DFT results

Task: estimate the hybrid DFT (HSE06) result for PbZn<sub>2</sub>SrTeSe<sub>3</sub> (space group Pm, #6).
Answer: volume 29.1 Å³/atom